DFT results

We ran GGA-PBEsol on a Cu2Ni7(10-10) slab (P-62m, no. 189) (t_film = 17.6 Å) and found that its total magnetic moment per atom is 0.44 μB/atom.